DFT results

ordered Cd0.75Hg0.25S0.25Se0.25Te0.5 (Amm2) | HSE06 | calculated band gap E$_{g}$: 0.83 eV
Ti3TaIn2 (P4/mmm), at 10 GPa | r2SCAN | length of lattice vector a: 3.243 Å | c-axis length: 9.820 Å | volumetric mass density: 8.910 g/cc | mean nearest-neighbour distance: 2.796 Å | d$_{min}$(Ta–first shell): 2.734 Å | longest Ta–neighbour distance in the first coordination sphere: 2.734 Å
SnV$_{2}$Zr$_{2}$Ge (Imma) | PBEsol | formation energy per atom: -0.51 eV per atom
AsNO (Cc) | PBEsol | average high-frequency dielectric constant: 4.075 | mean long-wavelength refractive index: 2.019